First-principles data

formula  space group  theory  remark  result
monoclinic Co2Al9(001)/TiO2(110) (P42/mnm) junction  -  r2SCAN+rVV10  this method failed a lab check: work of separation  work of separation W_sep 1.71 J/m2
hexagonal MoSe2(0001)/chalcopyrite CuBS2(101) interface, lattice match 3  -  r2SCAN+rVV10 with HSE06 band edges  -  ΔEv (film relative to the substrate) -0.125 eV; ΔEc (film relative to the substrate) -1.46 eV
monoclinic InTaO4(110)/tetragonal CuAlS2(110) interface  -  r2SCAN+rVV10 with HSE06 band edges  -  ΔEv (film relative to the substrate) -3.42 eV; ΔEc (film relative to the substrate) -1.20 eV
Al15NbTa2Zr2  No. 123  DFT-PBEsol  -  calculated density 5.33 g/cc; formation energy ΔEcp relative to the most competing phases 43 meV/atom; DOS(EF) 0.34 per eV per atom
bcc Cr(100)/B1 MgO(100) junction, lattice match 2  -  r2SCAN+rVV10  -  shortest nearest-neighbor distance across the interface 2.42 Å; interface dipole potential step ΔV 2.06 eV
cubic ZnS(110)/monoclinic ZrSe3(001) junction  -  r2SCAN+rVV10  -  work of separation W_sep 0.337 J/m2; shortest nearest-neighbor distance across the interface 3.02 Å; interface dipole potential step ΔV 0.746 eV
rhombohedral BaSnF6(01-12)/cubic CdS(110) junction  -  r2SCAN+rVV10  -  work of separation W_sep 0.556 J/m2; shortest nearest-neighbor distance across the interface 2.16 Å; interface dipole potential step ΔV 0.326 eV
orthorhombic Sb2S3(100)/orthorhombic ZrGeTe4(010) interface  -  r2SCAN+rVV10 with HSE06 band edges  -  ΔEv (film relative to the substrate) -0.869 eV; ΔEc (film relative to the substrate) 0.278 eV